With GGA-PBEsol, we obtain for the cobalt impurity atom on the (0001) facet of Ru (ruthenium metal) (No. 194) (unreconstructed stepped (01-19) surface, terraces averaging 10.5 Å in width between alternating A- and B-type steps, substitutional Co on a first-layer Ru site at the bottom of the A-type step (close-packed, square microfacet), 1 Co per 8.1 Å of step length) a height above the unrelaxed step edge of -2.19 Å, an offset from the unrelaxed step edge towards the lower terrace of 1.52 Å and a shortest Co-Ru distance of 2.55 Å. Calculations on the zinc impurity atom on the (111) facet of Cu (copper) (No. 225) (Zn substituting for an edge Cu atom of the close-packed B-type step (triangular microfacet) on unreconstructed vicinal (332), terrace width 11.7 Å, one Zn per 7.6 Å of step) with GGA-PBEsol yield a height above the unrelaxed step edge of -0.06 Å, an offset from the unrelaxed step edge towards the lower terrace of -0.05 Å and a shortest Zn-Cu distance of 2.51 Å. With GGA-PBEsol, we obtain for adsorbed atomic S on the (110) surface of Mo (Im-3m) (unreconstructed, with the step along [1-11], on the vicinal (5 4 -1) surface with terraces 11.5 Å wide, one S per 8.1 Å of step, with S at the step, bonded to 2 Mo of the step's edge and 1 Mo of the step's foot) a height above the unrelaxed step edge of 0.27 Å, an offset from the unrelaxed step edge towards the lower terrace of 1.76 Å and a shortest S-Mo distance of 2.38 Å.